[rev-vdW-DF2//r2SCAN+rVV10] amorphous HfO2 film surface with an areal OH density of 6.7/nm², butanal adsorbed, supercell area of 1.19 nm² (remark: not checked against measurements; one patch of a glass that a learned potential made): molecular ΔE_ads (negative for binding) = -1.01 eV
[HSE06] O-site F dopant in a-InGaZnO4, first shell of the O site before the defect is introduced: Ga at 1.89 Å, Zn at 2.02 Å, In at 2.18 Å (remark: a learned potential made the glass; not checked against measurements; one site in one model): transition level (+1/−1) below Ec = -1.30 eV
[RPBE + transition-state theory with r2SCAN vibrations] Ni5Al3 in Cmmm, Al content 0.2 at.% above stoichiometry, b axis longer than a (remark: the same calculation in r2SCAN missed its lab check on diffusion in compounds; a lower path may exist): -d ln D/d(1/kBT) at 300 °C, D being the net-transport (not tracer) diffusivity of Al along b = 2.71 eV, log₁₀ of the b-axis Al diffusivity for net mass transport (not the tracer diffusivity) in cm²/s at 100 °C = -39.7, log₁₀ of the b-axis Al diffusivity for net mass transport (not the tracer diffusivity) in cm²/s at 300 °C = -26.9, log₁₀ of the b-axis Al diffusivity for net mass transport (not the tracer diffusivity) in cm²/s at 400 °C = -23.4
[LAK on r2SCAN geometries] amorphous In-Ga-Zn-O (In:Ga:Zn = 3:1:2), O atom (bonded to 4 In; 3.20 Å from the defect) at an O vacancy holding one H (charge +1; as H on metal; the missing O was bonded to 3 In and 1 Zn; nearest metals Zn at 1.7 Å, In at 2.2 Å, In at 2.5 Å, In at 2.6 Å and In at 3.4 Å) (remark: such values missed their lab check; a learned potential made the glass; includes a lasting rearrangement of the glass): ¹⁷O NMR quadrupolar coupling parameter C_Q = 1.52 MHz
[HSE06-D3(BJ)//r2SCAN+rVV10 with a ωB97M-V cluster correction] Si(100)-(2×1), with one H on each dimer atom, reaction Si-H* + Sn(NMe2)4 → Si-Sn(NMe2)3* + HNMe2 (ligand exchange on a hydrogen-ended surface), 1.18 nm² cell (remark: not checked against measurements): barrier height referenced to the adsorbed state = 0.75 eV, relative energy of the transition state (zero = separated reactants) = -0.02 eV, energy barrier of the reverse surface reaction, from adsorbed products = 1.36 eV, overall kinetic barrier for reaction and desorption (largest cumulative climb between any state and a later one) = 0.75 eV
[PBE0-D3(BJ)//ωB97X-D3(BJ)] bimolecular gas-phase exchange Al(C2H5)3 + Si2H6 → AlH(C2H5)2 + CH3CH2SiH2SiH3 (remark: not checked against measurements): activation enthalpy at 298 K relative to the separated reactants on the singlet surface = 63.4 kJ mol⁻¹
[transition-state theory on rev-vdW-DF2//r2SCAN+rVV10] amorphous SiO2 with 4.1 OH per nm², carrying the product of O-H* + Ru(C6H6)(chd) → O-Ru(C6H6)(chd·H)*, H2 adsorbed, 1.45 nm² supercell, gas pressure 10 Pa (remark: not checked against measurements; one patch of a glass that a learned potential made; the precursor's own reaction is doubtful; the reference surface relaxed to a lower form; the slab has a lower form): log10 θeq of the intact molecule at 250 °C, neglecting reactions = -8.3
[rev-vdW-DF2//r2SCAN+rVV10] β-Si3N4(0001) with 6.0 NH2 and 6.0 NH per nm², etch step (*N)2SiF2 + H(g) → (*N)SiF2• + *NH (H• breaking the Si-N back bond, from the N side; once the site has reacted with 1 HF; the site also has a dative bond to *NH2), 1.50 nm² cell (remark: r2SCAN+rVV10 missed its lab check on barriers; its electronic state is in doubt; semilocal DFT tends to lower or remove radicals' barriers): barrier height for the reverse reaction = 0.53 eV
[scalar-relativistic r2SCAN] isolated Au⁰–Pb⁰ atom pair, unrestricted formalism, lowest electronic state obtained: ⟨S**2⟩ at r = 1 Å = 0.75, ⟨S**2⟩ at r = 1.1 Å = 0.76, ⟨S**2⟩ at r = 1.2 Å = 0.76, ⟨S**2⟩ at r = 1.3 Å = 3.76, ⟨S**2⟩ at r = 1.4 Å = 3.76, ⟨S**2⟩ at r = 1.5 Å = 3.76
[r2SCAN+rVV10] NH3 adsorbed on bare α-Al2O3(0001), coverage 0.73 per nm², intact: shortest N-Al bond length between adsorbate and surface = 1.97 Å, largest change in nitrogen-hydrogen bond length on adsorption = 0.003 Å
[transition-state theory on optB88-vdW//r2SCAN+rVV10] amorphous Si2N2O slab bearing NH2 (1.7 nm⁻²), OH (3.4 nm⁻²) and NH (3.4 nm⁻²), MoCl5 adsorbed on a full inhibitor layer of (dimethylamino)trimethylsilane (bound by SiMe3(NMe2) + H* → SiC3H9* + C2H7N; 2.5 per nm²), less one molecule per cell,, 1.18 nm² supercell, gas pressure 10 Pa (remark: not checked against measurements; one patch of a glass that a learned potential made; the slab has a lower form; with estimated vibrations): log10 θeq of the intact molecule at 400 °C, neglecting reactions = -6.8
[r2SCAN] GaN, interstitial O (O_i), μ_tot(q = -1) = 1 μB, μ_tot(q = -2) = 0 μB, q = -1 in a metastable atomic configuration (remark: one charge is never the lowest (negative U); this method missed its lab check): double acceptor level (−1/−2) above Ev = 1.33 eV, double acceptor level (−1/−2) below Ec = 1.04 eV